[DFT (PBEsol)] Ba2Cu2S3O (Fmmm): formation energy = -1.17 eV per atom
[hybrid DFT (HSE06)] Ti2Ag (I4/mmm), (100) surface, 5.8 Å film: electron work function = 3.53 eV